First-principles data

PBEsol + dilute-defect thermodynamics with r²SCAN vibrations gives a Si vacancy defect (Vac_Si) in Si₃W₅ in No. 140 (4-fold site with point symmetry 422) (remark: the same calculation in r2SCAN missed its lab check on diffusion in compounds) a log10 of the equilibrium concentration per lattice site at 400 °C (stoichiometric crystal) of -8.1, a log10 of the equilibrium concentration per lattice site at 400 °C (0.2 at.% excess Si) of -11.8 and a log10 of the equilibrium concentration per lattice site at 400 °C (0.2 at.% excess W) of -6.3.
PBEsol + dilute-defect thermodynamics with r²SCAN vibrations predicts that Pd on Si's site in Pd2Si in P-62m (site of multiplicity 2 and symmetry -6.., lowest such form found) (remark: not checked against measurements; the vibrations may not be converged with the k-points; the crystal distorts easily, so it may depend on the cell; may be far off, as the crystal is nearly unstable) has a log10 of the equilibrium concentration per lattice site at 400 °C (stoichiometric crystal) of -14.3, a log10 of the equilibrium concentration per lattice site at 400 °C (0.2 at.% excess Pd) of -3.2 and a log10 of the equilibrium concentration per lattice site at 400 °C (0.2 at.% excess Si) of -25.5.
RPBE + dilute-defect thermodynamics with r²SCAN vibrations gives a Si-on-Zr antisite defect (Si_Zr) in SiZr in No. 63 (remark: not checked against measurements) a log10 of the equilibrium concentration per lattice site at 400 °C (stoichiometric crystal) of -19.5, a log10 of the equilibrium concentration per lattice site at 400 °C (0.2 at.% excess Si) of -2.7 and a log10 of the equilibrium concentration per lattice site at 400 °C (0.2 at.% excess Zr) of -45.1.
RPBE + dilute-defect thermodynamics with r²SCAN vibrations predicts that interstitial Al in ZrAl in Cmcm (in an open site, not as a dumbbell, lowest such form found) (remark: not checked against measurements) has a log10 of the equilibrium concentration per lattice site at 400 °C (stoichiometric crystal) of -18.3, a log10 of the equilibrium concentration per lattice site at 400 °C (0.2 at.% excess Al) of -15.2 and a log10 of the equilibrium concentration per lattice site at 400 °C (0.2 at.% excess Zr) of -21.4.
r²SCAN + dilute-defect thermodynamics with r²SCAN vibrations predicts that an Y vacancy defect (Vac_Y) in Al₂Y in No. 227 (remark: this method missed its lab check on diffusion in compounds) has a log10 of the equilibrium concentration per lattice site at 400 °C (stoichiometric crystal) of -13.1, a log10 of the equilibrium concentration per lattice site at 400 °C (0.2 at.% excess Al) of -6.6 and a log10 of the equilibrium concentration per lattice site at 400 °C (0.2 at.% excess Y) of -20.2.
r²SCAN + dilute-defect thermodynamics with r²SCAN vibrations gives a Ru-on-Si antisite defect (Ru_Si) in RuSi in No. 221 (remark: not checked against measurements) a log10 of the equilibrium concentration per lattice site at 400 °C (stoichiometric crystal) of -30.5, a log10 of the equilibrium concentration per lattice site at 400 °C (0.2 at.% excess Ru) of -29.6 and a log10 of the equilibrium concentration per lattice site at 400 °C (0.2 at.% excess Si) of -31.4.
PBEsol + dilute-defect thermodynamics with r²SCAN vibrations gives a Si interstitial (Siᵢ) in Si₂Ti in No. 70 (Si-Si split interstitial on the Si site, lowest-energy configuration found, axes chosen with a shortest and c longest) (remark: not checked against measurements) a log10 of the equilibrium concentration per lattice site at 400 °C (stoichiometric crystal) of -17.3, a log10 of the equilibrium concentration per lattice site at 400 °C (0.2 at.% excess Si) of -12.1 and a log10 of the equilibrium concentration per lattice site at 400 °C (0.2 at.% excess Ti) of -22.2.
RPBE + dilute-defect thermodynamics with r²SCAN vibrations predicts that a Re interstitial (Reᵢ) in Al₆Re in No. 63 (Al-site Re-Al dumbbell, lowest-energy of those found) (remark: not checked against measurements) has a log10 of the equilibrium concentration per lattice site at 400 °C (stoichiometric crystal) of -18.3, a log10 of the equilibrium concentration per lattice site at 400 °C (0.2 at.% excess Al) of -24.3 and a log10 of the equilibrium concentration per lattice site at 400 °C (0.2 at.% excess Re) of -10.2.
PBEsol + dilute-defect thermodynamics with r²SCAN vibrations gives Os vacancy in OsAl in Pm-3m (remark: the same calculation in r2SCAN missed its lab check on diffusion in compounds; uses lower magnetic states in which it wasn't relaxed) a log10 of the equilibrium concentration per lattice site at 400 °C (stoichiometric crystal) of -10.6, a log10 of the equilibrium concentration per lattice site at 400 °C (0.2 at.% excess Al) of -8.4 and a log10 of the equilibrium concentration per lattice site at 400 °C (0.2 at.% excess Os) of -12.9.
RPBE + dilute-defect thermodynamics with r²SCAN vibrations gives a Zr-on-Al antisite defect (Zr_Al) in Al₃Zr in No. 139 (ZrAl3 prototype, Wyckoff site with 4 equivalent positions per conventional cell, site symmetry 4mm) (remark: not checked against measurements) a log10 of the equilibrium concentration per lattice site at 400 °C (stoichiometric crystal) of -10.5, a log10 of the equilibrium concentration per lattice site at 400 °C (0.2 at.% excess Al) of -20.1 and a log10 of the equilibrium concentration per lattice site at 400 °C (0.2 at.% excess Zr) of -2.7.
r²SCAN + dilute-defect thermodynamics with r²SCAN vibrations predicts that an Al vacancy defect (Vac_Al) in Al₂Ti in No. 65 (site of multiplicity 4 and symmetry m2m, with the a axis shorter than b) (remark: this method missed its lab check on diffusion in compounds; uses lower magnetic states in which it wasn't relaxed) has a log10 of the equilibrium concentration per lattice site at 400 °C (stoichiometric crystal) of -17.6, a log10 of the equilibrium concentration per lattice site at 400 °C (0.2 at.% excess Al) of -19.5 and a log10 of the equilibrium concentration per lattice site at 400 °C (0.2 at.% excess Ti) of -15.7.
r²SCAN + dilute-defect thermodynamics with r²SCAN vibrations predicts that a Si-on-Mo antisite defect (Si_Mo) in Mo₅Si₃ in No. 140 (Wyckoff site with 4 equivalent positions per conventional cell, point symmetry -42m) (remark: not checked against measurements) has a log10 of the equilibrium concentration per lattice site at 400 °C (stoichiometric crystal) of -10.0, a log10 of the equilibrium concentration per lattice site at 400 °C (0.2 at.% excess Mo) of -16.2 and a log10 of the equilibrium concentration per lattice site at 400 °C (0.2 at.% excess Si) of -2.7.